{"formula": "Sc2Ga2Te", "sg": "R-3m", "xc": "r²SCAN", "states at Fermi level with spin-orbit coupling [per eV per atom]": 0.16}
{"formula": "monoclinic Ca2RhSb2", "sg": "C2/m", "xc": "r2SCAN+rVV10", "states at Fermi level with spin-orbit coupling [per eV per atom]": 0.45}
{"formula": "FeB-type YPt", "xc": "r²SCAN", "states at Fermi level with spin-orbit coupling [per eV per atom]": 0.59, "cohesive energy with spin-orbit coupling [eV/atom]": 5.93}
{"formula": "half-Heusler YAuPb", "xc": "r²SCAN", "states at Fermi level with spin-orbit coupling [per eV per atom]": 0.07}
{"formula": "orthorhombic Ca2Ag3Sn5", "sg": "Cmc21", "xc": "r²SCAN", "states at Fermi level with spin-orbit coupling [per eV per atom]": 0.38}
{"formula": "rhombohedral Sr3Pt7Zn2", "sg": "R-3m", "xc": "r²SCAN", "states at Fermi level with spin-orbit coupling [per eV per atom]": 0.50}
{"formula": "cubic ThIn3", "sg": "Pm-3m", "xc": "r²SCAN", "states at Fermi level with spin-orbit coupling [per eV per atom]": 0.59}
{"formula": "orthorhombic PbYbCuSe3", "sg": "Cmcm", "xc": "r²SCAN", "states at Fermi level with spin-orbit coupling [per eV per atom]": 0.70}